W3Ta2Ti(100) slab [No. 10], 8.4 Å thick film by PBE → surface energy γ 3.13 J/m2